{"formula": "Ru(EtCp)2 adsorbed on fluorinated monoclinic HfO2(001), with 7.6 bridging F per nm²", "case": "coverage 0.95 × 10¹⁴ cm⁻², molecular state", "xc": "r²SCAN+rVV10", "remark": "one of several forms of this termination; the surface is metastable, as it has a lower form", "q_ads (Bader, net) [e]": 0.08, "ΔE_vac on adsorption [eV]": -0.69}
{"formula": "α-Al₂O₃(11̄02) fluorinated to 8.2 terminal F plus 8.2 bridging F per nm²", "case": "Cl atom (bonded to Al of the surface) of reacted HfCl4 (split into Cl3Hf (on F) and Cl (on Al)), adsorbed at an areal density of 0.82/nm²", "xc": "HSE06 ΔSCF on r²SCAN+rVV10 geometries", "remark": "its lab check passed, but had no case like this; the surface is metastable, as it has a lower form; other products may be lower", "Cl 2p3/2 core ionization energy (relative to the vacuum level of the surface with no adsorbate, calibrated using one experimental peak) [eV]": 207.88}
{"formula": "interstitial oxygen near the interface between amorphous ZrO₂ and the underlying amorphous Al₂O₃", "case": "on the amorphous ZrO₂ side of interface 1 at 4.3 Å, 1 O + 2 Zr neighbours in the +2 state and 3 Zr in the -2 state", "xc": "HSE06", "remark": "one site in one model; a metastable level; its depth differs with its charge; this method missed its lab check; includes rebonding", "vertical charge transition level above the VBM of amorphous ZrO₂ (charge +1 → 0) [eV]": 3.04, "energy gained by relaxing the defect in charge state 0 from the geometry of charge state +1 [eV]": 2.02, "configuration coordinate displacement ΔQ for the +1/0 transition [amu^½ Å]": 15.6}
{"formula": "galena (PbS)", "case": "Li_Pb, each chemical potential set to the energy per atom of the pure element", "xc": "r²SCAN+rVV10 with HSE06 band edges", "remark": "not checked against measurements", "ΔHf (EF = E_VBM + Eg/2) [eV]": -1.02, "q minimizing the formation energy E_f(q) at EF = Eg/2 above the VBM [e]": -1}
{"formula": "α-cristobalite SiO2(101) with 4.9 single silanols per nm²", "case": "reaction O-SiH2Me* + NH3 → O-SiHMe(NH2)* + H2 (co-reactant's ligand exchange; following O-H* + SiH3Me → O-SiH2Me* + H2; the grafted Si is bonded to one O of the surface), 1.63 nm² cell", "xc": "RPBE//r²SCAN+rVV10", "remark": "r2SCAN+rVV10 missed its lab check on barriers; a higher saddle may lie on the way", "activation energy from the adsorbed state [eV]": 1.47, "energy of the activated complex with the isolated reactants taken as zero [eV]": 1.09, "reverse energy barrier from the product state before desorption [eV]": 1.68}
{"formula": "amorphous Ga₂O₃", "case": "O atom (bonded to 3 Ga; 2.63 Å from the defect) at an O vacancy holding one H (charge +1; as H on metal; the missing O was bonded to 3 Ga; nearest metals Ga at 1.6 Å, Ga at 2.8 Å, Ga at 3.0 Å, Ga at 3.1 Å and Ga at 3.3 Å)", "xc": "r2SCAN", "remark": "not checked against measurements; a learned potential made the glass; without the cell's charged background, about 0.2 eV higher per unit of positive charge; with the core hole its sign may differ", "ΔEB(O 1s, initial state) with respect to the pristine-film O average [eV]": 0.81, "defect-induced initial-state shift in the O 1s binding energy of the same atom [eV]": 0.62}
{"formula": "capacitor stack at 0 V (film: wurtzite Al₀.₈₆B₀.₁₄N (0001), both electrodes: N-terminated MoN (0001))", "case": "8 cation planes thick, ordered alloy with zigzag chains of the rarer cation, NiAs-type MoN strained to fit the film, abrupt single-domain model, at the interface that the polarization points toward", "xc": "r²SCAN+rVV10", "remark": "not checked against measurements; the electrode is strained by up to 6.4%; an electrode reconstructed", "N(film)–N(electrode) contacts per unit interface area [per nm²]": 1.8, "shortest contact length between film N and electrode N atoms [Å]": 1.45, "mean interfacial contact distance d(N–N) between film and electrode [Å]": 1.45, "interfacial Al–N contact density (Al in the film, N in the electrode) [per nm²]": 17.9, "minimum d(Al–N) across the interface (film Al, electrode N) [Å]": 1.85, "mean contact distance d(Al_film–N_electrode) [Å]": 2.04}
{"formula": "volume diffusion of titanium in rhodium", "xc": "r2SCAN", "remark": "this method missed its lab check", "relative energy of substitutional Ti, referenced to the most stable Ti state there [eV]": 0.00, "E(Ti_Rh + V_Rh pair) − E(most stable Ti state there) [eV]": 1.72}
{"formula": "Ni impurity at the hcp Ru (202̄1)[12̄10] symmetric tilt GB", "case": "substitutional at Ru site, 4.18 solute atoms/nm²", "xc": "r2SCAN", "shortest Ni–Ru interatomic distance [Å]": 2.34, "minimum Ni-Ni distance [Å]": 2.70, "Bader-analysis charge state of the nickel solute (negative = electrons gained) [e]": 0.00, "segregation-induced normal expansion of the grain boundary, relative to the undecorated boundary [Å]": -0.09}
{"formula": "bare Ge(100), with buckled dimers (p(2×2))", "case": "surface Ge atom (bonded to 3 Ge, and to Pt of the adsorbate; 0.2 Å below the adsorbate-free surface's top heavy atom; one of 2 alike) beside intact adsorbed Pt(MeCp)Me3, coverage 0.78 per nm²", "xc": "HSE06 ΔSCF on r²SCAN+rVV10 geometries", "remark": "its lab check passed, but had no case like this; partly dissociated, with a bond stretched by over 18%; a 3p hole stands in for the 3d one; at best metastable, as a reacted form is lower", "Ge 3d5/2 core ionization energy (relative to the vacuum level of the surface with no adsorbate, calibrated using one experimental peak) [eV]": 33.24, "EB(Ge 3d5/2) − EB(substrate Ge 3d5/2) [eV]": -0.59}
{"formula": "reaction of MoI₄ with N₂H₄ to form Mo(NH₂NH)I₃ and HI in the gas phase", "xc": "transition-state theory with Eckart tunneling on ωB97M-V//ωB97X-D3(BJ)", "remark": "this method missed its lab check on rates", "log10(k∞/k_coll) at 100 °C": -3.4, "log10(k∞/k_coll) at 200 °C": -3.7, "log10(k∞/k_coll) at 300 °C": -3.8, "log10(k∞/k_coll) at 400 °C": -3.9}
{"formula": "amorphous In₃GaZn₂O₈ capped with amorphous HfO₂", "case": "O atom (bonded to 2 Zn at 1.99 to 2.04 Å, 1 Hf at 2.12 Å and 1 In at 2.22 Å; 2.8 Å from the defect's centre; 1.1 Å into the amorphous In3GaZn2O8 from the interface) at an O vacancy with added NH (charge 0; 0.1 Å into the amorphous In3GaZn2O8 from the interface) in a stack", "xc": "r²SCAN ΔSCF on HSE06 geometries", "remark": "atoms' shifts narrowly missed their lab check; one small model of the interface; a lower structure may be missing", "O 1s core-level shift (CLS) referenced to the same atom in the defect-free cell [eV]": -0.02}